Simulation summary

At the r²SCAN level, Ra₂CuScO₄ (space group P4/mmm) shows an in-plane (ab) hole effective mass of 3.6 mₑ and a m_h* (∥ c) of 4.8 mₑ. At the r²SCAN level, KHf₂N₃ (space group Cmcm) shows a m_h* (∥ c) of 0.80 mₑ, a m*_h,b of 1.4 mₑ and an effective hole mass parallel to a of 1.7 mₑ.